{"formula": "LaCeBr6", "sg": "P-6", "case": "uniaxial strain ∥ [0001]: +1.5%", "xc": "PBE+D3", "magnetization M [Bohr magnetons per atom]": 0.12}
{"formula": "alpha-quartz GeO2", "experimental value": "formation enthalpy = -537.6 kJ/mol (hexagonal)", "xc": "DFT (r2SCAN)", "remark": "doubtful: it includes the strain energy of another functional's geometry", "heat of formation [eV per atom]": -1.73}
{"formula": "TiTa2V5C4", "sg": "P3m1", "xc": "DFT (PBEsol)", "density [g/cm3]": 8.420, "mean nearest-neighbour distance [angstrom]": 2.057, "lattice parameter along the a axis [angstrom]": 2.956, "c lattice constant [angstrom]": 18.56, "average distance from the V site to its 3 nearest neighbors [angstrom]": 2.029}
{"formula": "Sr2HfSnO6", "sg": "P4/mmm", "case": "relaxed from P4mm", "xc": "MACE-MPA-0 (machine-learned potential)", "energy relative to the P4/mmm phase [meV atom⁻¹]": 0.00}
{"formula": "cubic perovskite RbMgF3", "xc": "LAK", "volume per atom [Å^3/atom]": 13.3}
{"formula": "Bi3Ge", "sg": "Cm", "case": "using the Bi3Sb cell parameters", "xc": "DFT (PBE)", "mean nearest-neighbour distance [angstrom]": 2.951, "average distance from the Ge site to its 3 nearest neighbors [angstrom]": 2.891}
{"formula": "Zr5Si3", "sg": "I4/mcm", "experimental value": "Zr5Si3 (P63/mcm): formation enthalpy = -613 kJ/mol", "xc": "optB88-vdW", "remark": "doubtful: it includes the strain energy of another functional's geometry", "heat of formation [eV per atom]": -0.75}
{"formula": "Ni3Sn3Sb", "sg": "Cm", "case": "+1.5% biaxial strain in the (100) plane", "xc": "DFT (PBE)", "lattice parameter along the a axis [angstrom]": 12.16, "lattice parameter b [angstrom]": 4.153, "c lattice constant [angstrom]": 5.403, "density [g/cm3]": 8.280, "mean nearest-neighbour distance [angstrom]": 2.633, "distance from tin to the closest atom in its first coordination shell [angstrom]": 2.564}
{"formula": "Sn2Ge2SeTe3", "sg": "Cm", "case": "uniaxial strain ∥ [001]: -1.6%", "xc": "PET-OMat-S (machine-learned potential)", "volume per atom [Å^3/atom]": 29.6}
{"formula": "VZrSe4", "case": "2D sheet, isotropic in-plane strain of +1.2%", "xc": "hybrid DFT (HSE06)", "largest local magnetic moment (spin contribution) [Bohr magnetons]": 1.692}
{"formula": "Ir3Al", "sg": "Pm-3m", "xc": "AM05", "lowest ω_opt(Γ) (< 0 if imaginary) [cm-1]": 102.5}
{"formula": "BSb", "case": "2D sheet, isotropic in-plane strain of -1%", "xc": "DFT (PBE)", "lowest ω_opt(Γ) (< 0 if imaginary) [cm-1]": 71.59}
{"formula": "AlPS2Te2", "sg": "C2", "xc": "GW (G0W0 from PBE)", "computed direct gap E_g,dir [eV]": 1.410}
{"formula": "MnBiSbTe4", "case": "sheet", "xc": "LAK", "magnetization M [Bohr magnetons per atom]": 0.71}
{"formula": "Ba2OS", "sg": "R-3m", "case": "+2% biaxial strain in the (0001) plane", "xc": "rSCAN", "computed direct gap E_g,dir [eV]": 2.446}
{"formula": "Ag2PdPbO4", "sg": "I-4m2", "xc": "AM05", "volume per atom [Å^3/atom]": 13.4}